{"formula": "Zn₂Os(CN)₆", "sg": "P3̄1m", "xc": "DFT-r2SCAN", "net magnetic moment μ [μB per atom]": 0.00}
{"formula": "MnOsSi₂", "sg": "Fm3̄m", "xc": "DFT-r2SCAN", "heat of formation [eV atom⁻¹]": -0.23}
{"formula": "KIn₂F₇", "sg": "Cmmm", "xc": "DFT-PBEsol", "heat of formation [eV atom⁻¹]": -2.57}
{"formula": "CuMnO(SO₄)", "sg": "C2/c", "xc": "DFT-HSE06", "E_g (HSE06) [eV]": 1.12}